Computed values

## Sr5Bi2Te2 (P21)
HSE06 results
theoretical band gap Eg: 1.6 eV

## ZnMoN2 (P63mc)
HSE06 results
theoretical band gap Eg: 0.8 eV